Calculated properties

1. TiNi3Zn2 (space group P4/mmm), (110) surface, 7.7 Å film: PBEsol surface energy 1.92 J/m2